First-principles data

[HSE06 ΔSCF on r2SCAN+rVV10 geometries] hydroxylated anatase TiO2(001), with 4.7 terminal OH per nm², surface Ti atom (bonded to 6 O; 1.5 Å below the adsorbate-free surface's top heavy atom) beside the adsorbed product of the step O-H* + Ti(OMe)4 → O-Ti(OMe)3* + MeOH, coverage 0.78 per nm² (remark: its lab check passed, but had no case like this; the real surface's full reconstruction is left out; the product may have lower forms; less sure, as electrons probably drifted into a level that the hole pulls down; less sure for a transition metal in a compound): Ti 2p3/2 CLS relative to the substrate component = 0.01 eV